compound, system, method, remark, Zn-O bond length (min) [Å], longest Zn–O bond length [Å]
hydroxylated w-ZnO(0001) with a bridging OH coverage of 5.6 nm⁻², "surface Zn atom (bonded to 3 O; 1.4 Å below the adsorbate-free surface's top heavy atom) beside intact adsorbed SiH4, coverage 0.92 per nm²", r2SCAN+rVV10, "the slab has an unscreened polarization field; at best metastable, as a reacted form is lower; a bond of the surface opens", 1.92, 1.94